First-principles data

thermal ALD of Al3Ti on Al-terminated Al3Ti(110) from Ti(CH3CH(CH3)O)4, then Al(CH3CH(CH2)CH3)3, doses: 10 Pa for 2 s then 100 Pa for 10 s, with 5 s purges | a mean-field microkinetic model on r2SCAN+rVV10//rev-vdW-DF2 (worse than guessing on published processes) (remark: this model missed its lab check; the model has no sink for the precursor's carbon, so any that stays limits growth; saturation is unsure, as dense layers rebuild the surface; no growth of Al3Ti, with solid C favoured; that may be false, as this functional puts deposition too far uphill; the co-reactant alone keeps depositing its own metal; not yet steady) | net Al growth per cycle (200 °C) 0.0088 atoms/nm² | net Ti growth per cycle (200 °C) 0.00 atoms/nm²
thermal ALD of TiAl on Al-terminated γ-TiAl(110) from Ti(N(CH3)2)4, then Al(CH3)3, then H2, doses: 10 Pa for 2 s then 100 Pa for 10 s then 100 Pa for 10 s, with 5 s purges | a mean-field microkinetic model on RPBE//rev-vdW-DF2 (worse than guessing on published processes) (remark: this model missed its lab check; the model has no sink for the precursor's carbon, so any that stays limits growth; saturation is unsure, as dense layers rebuild the surface; no growth of TiAl, with solid TiC favoured; that may be false, as this functional puts deposition too far uphill; not yet steady) | net Al growth per cycle (200 °C) 0.014 atoms/nm² | net Ti growth per cycle (200 °C) 0.00 atoms/nm²
NiAl thermal ALD on Al/Ni-terminated NiAl(110) using NiCl2 followed by Al(CH3CH(CH2)CH3)3, doses: 10 Pa for 2 s then 100 Pa for 10 s, with 5 s purges | a mean-field microkinetic model on optB88-vdW//rev-vdW-DF2 (worse than guessing on published processes) (remark: this model missed its lab check; growth from the precursor alone may be false; unlimited, CVD-like growth from an endless supply of gas, off the film's composition, with solid C favoured; the amount may depend on the film's assumed reach; the co-reactant alone keeps depositing its own metal) | net Al growth per cycle (400 °C) 380 atoms/nm² | net Ni growth per cycle (400 °C) 31 atoms/nm²
thermal ALD of CuAl2 on Al-terminated θ-CuAl2(001) from Cu(dmap)2, then Al(CH3CH(CH2)CH3)3, doses: 10 Pa for 2 s then 100 Pa for 10 s, with 5 s purges, dmap: 1-dimethylamino-2-propoxide | a mean-field microkinetic model on RPBE//rev-vdW-DF2 (worse than guessing on published processes) (remark: this model missed its lab check; the precursor already loosens a ligand as it lands; the model has no sink for the precursor's carbon, so any that stays limits growth; saturation is unsure, as dense layers rebuild the surface; no growth of CuAl2, with solid Al2O3 favoured; that may be false, as this functional puts deposition too far uphill) | net Al growth per cycle (100 °C) 0.00 atoms/nm² | net Cu growth per cycle (100 °C) 0.00 atoms/nm² | net Al growth per cycle (200 °C) 0.00 atoms/nm² | net Cu growth per cycle (200 °C) 0.00 atoms/nm²
RuAl growth by thermal ALD on the aluminum-terminated (100) surface of RuAl with RuH2(PF3)4 as the first precursor and AlH3(N(CH3)3) as the second, doses: 10 Pa for 2 s then 100 Pa for 10 s, with 5 s purges | a mean-field microkinetic model on optB88-vdW//rev-vdW-DF2 (worse than guessing on published processes) (remark: this model missed its lab check; growth from the precursor alone may be false; some by-products' volatility is assumed; the cycles deposit an excess of the co-reactant's metal, with solid AlP favoured; the co-reactant alone keeps depositing its own metal) | net Al growth per cycle (200 °C) 8.0 atoms/nm² | net Ru growth per cycle (200 °C) 0.00 atoms/nm²
thermal ALD of CoAl on Al/Co-terminated CoAl(110) from CoCp2, then Al(CH3)2Cl, then H2, doses: 10 Pa for 2 s then 100 Pa for 10 s then 100 Pa for 10 s, with 5 s purges | a mean-field microkinetic model on RPBE//rev-vdW-DF2 (worse than guessing on published processes) (remark: this model missed its lab check; the model has no sink for the precursor's carbon, so any that stays limits growth; no growth of CoAl, with solid C favoured; that may be false, as this functional puts deposition too far uphill) | net Al growth per cycle (100 °C) 0.00 atoms/nm² | net Co growth per cycle (100 °C) 0.00 atoms/nm²
thermal ALD growth of RhAl (Rh(CH2CHCH2)3 → Al(N(CH3)2)3 → H2) on RhAl(110) with mixed Al/Rh termination, doses: 10 Pa for 2 s then 100 Pa for 10 s then 100 Pa for 10 s, with 5 s purges | a mean-field microkinetic model on optB88-vdW//rev-vdW-DF2 (worse than guessing on published processes) (remark: this model missed its lab check; the model has no sink for the precursor's carbon, so any that stays limits growth; self-limited growth) | net Al growth per cycle (300 °C) 1.4 atoms/nm² | net Rh growth per cycle (300 °C) 1.2 atoms/nm²
thermal ALD of Al3Sc on Al/Sc-terminated Al3Sc(111) from Sc(Me-amd)3, then AlH3(N(CH3)3), doses: 10 Pa for 2 s then 100 Pa for 10 s, with 5 s purges, Me-amd: N,N'-dimethylacetamidinate | a mean-field microkinetic model on r2SCAN+rVV10//rev-vdW-DF2 (worse than guessing on published processes) (remark: this model missed its lab check; the precursor already loosens a ligand as it lands; the model has no sink for the precursor's carbon, so any that stays limits growth; saturation is unsure, as dense layers rebuild the surface; the cycles deposit an excess of the co-reactant's metal, with solid AlN favoured; the co-reactant alone keeps depositing its own metal) | net Al growth per cycle (100 °C) 48000 atoms/nm² | net Sc growth per cycle (100 °C) 0.00 atoms/nm²